Calculated properties

Task: estimate the PBEsol on r2SCAN geometries result for vacancy-assisted Si migration in ScAl (Pm-3m) (starting from Si_Sc + V_Sc, lowest-energy pair with Si moved to the Al site) (remark: not checked against measurements; the whole cell distorts, so it may depend on the cell's size; activation energies built on it missed their lab check).
Answer: migration energy for three-dimensional diffusion 1.32 eV and energy of the highest solute–vacancy exchange transition state above the lowest-energy solute–vacancy pair 1.43 eV

Q: What does GGA-PBEsol give for diffusion of the Co vacancy along the coincidence interface of Si-terminated CoSi2(111) with N-terminated wurtzite AlN(000-1) (coincidence-site match of 9:13 surface cells, θ = 13.9°, AlN strain 0.7%, 0.7%) (remark: the same calculation in r2SCAN missed its lab check; an idealized interface)?
A: The Em along [-101] is 1.85 eV, the Em along [1-21] is 1.85 eV, the minimum migration barrier over directions, relative to the bulk value is -0.71 eV and the migration barrier in the easiest direction minus the bulk's, plus the segregation energy is -1.78 eV.

Q: What does RPBE on r2SCAN geometries give for vacancy-assisted Zr migration in rhodium silicide (Pnma) (Rh sublattice, paired with V_Rh, lattice parameters b < a < c) (remark: not checked against measurements; an upper bound; activation energies built on it missed their lab check)?
A: The Em along [010] is 2.45 eV, the upper estimate of the hopping barrier for two-dimensional migration within the (001) plane is 2.64 eV, the Em (3D), upper bound is 3.36 eV and the energy of the highest solute–vacancy exchange transition state above the lowest-energy solute–vacancy pair is 1.01 eV.

Q: What does PBEsol on r2SCAN geometries give for vacancy-assisted Au migration in Ni₂Al₃ (P-3m1) (occupying the Ni lattice site, associated with a missing Ni atom) (remark: not checked against measurements; the whole cell distorts, so it may depend on the cell's size; an upper bound; activation energies built on it missed their lab check)?
A: The Em along [001] is 2.73 eV, the Em (3D), upper bound is 2.88 eV and the energy of the highest solute–vacancy exchange transition state above the lowest-energy solute–vacancy pair is 2.47 eV.

Q: What does r²SCAN give for diffusion of the pair of substitutional W and a vacancy on Ni sites along the (110) twin boundary in MnP-type NiSi (remark: not checked against measurements)?
A: The Em along [001] is 2.36 eV, the Em along [1-10] is 2.36 eV, the minimum migration barrier over directions, relative to the bulk value is 0.16 eV and the migration barrier in the easiest direction minus the bulk's, plus the segregation energy is -0.83 eV.

Q: What does PBEsol on r2SCAN geometries give for Naᵢ migration in dititanium nitride (P4₂/mnm) (remark: not checked against measurements)?
A: The Em along [001] is 0.08 eV, the migration energy for three-dimensional diffusion is 2.53 eV and the transition-state solution energy of Na, highest saddle, vs. elemental bulk Na is 6.15 eV.

Q: What does optB86b-vdW on r2SCAN geometries give for vacancy-assisted Be migration in vanadium aluminum carbide (P6₃/mmc) (occupying the Al lattice site, associated with a missing Al atom) (remark: not checked against measurements; activation energies built on it missed their lab check)?
A: The activation energy for migration within the (001) plane is 0.79 eV and the energy of the highest solute–vacancy exchange transition state above the lowest-energy solute–vacancy pair is 0.73 eV.

Task: estimate the r²SCAN result for diffusion of the pair of substitutional Cl and a vacancy on Si sites along the Σ3 (112)[1-10] symmetric tilt grain boundary in fluorite CoSi2 (remark: not checked against measurements).
Answer: Em along [1-10] 1.82 eV, Em along [11-1] 2.90 eV, minimum migration barrier over directions, relative to the bulk value -0.12 eV and migration barrier in the easiest direction minus the bulk's, plus the segregation energy -1.72 eV

Q: What does r²SCAN give for diffusion of the Mo self-interstitial along the coincidence interface of tetragonal MoSi2(110) with Ti-terminated TiN(111) (matched at 4:9 surface cells, rotated by 0.1°, TiN strained by 0.9% and 0.6%) (remark: this method missed its lab check; an idealized interface; may depend on the cell's width; the defect's lowest form includes an antisite, and might come apart; a path might leave an antisite behind)?
A: The Em along [-111] is 2.18 eV, the migration activation energy in-plane, at right angles to [-111] is 2.18 eV, the minimum migration barrier over directions, relative to the bulk value is 0.79 eV and the migration barrier in the easiest direction minus the bulk's, plus the segregation energy is -2.05 eV.

Task: estimate the RPBE on r2SCAN geometries result for vacancy-assisted In migration in Ti₂AlC (P6₃/mmc) (occupying the Al lattice site, associated with a missing Al atom) (remark: not checked against measurements; activation energies built on it missed their lab check).
Answer: activation energy for migration within the (001) plane 0.81 eV and energy of the highest solute–vacancy exchange transition state above the lowest-energy solute–vacancy pair 0.68 eV

Task: estimate the optB86b-vdW on r2SCAN geometries result for interstitial vanadium diffusion in tantalum disilicide (P6₂22) (remark: not checked against measurements).
Answer: migration energy for three-dimensional diffusion 1.51 eV and transition-state solution energy of V, highest saddle, vs. elemental bulk V 4.97 eV

Task: estimate the GGA-PBEsol result for diffusion of the pair of substitutional Cl and a vacancy on Si sites along the Σ5 (310)[001] symmetric tilt grain boundary in fluorite NiSi2 (remark: not checked against measurements; a lower path may exist).
Answer: Em along [001] 1.41 eV, Em along [1-30] 2.01 eV, minimum migration barrier over directions, relative to the bulk value -0.19 eV and migration barrier in the easiest direction minus the bulk's, plus the segregation energy -0.87 eV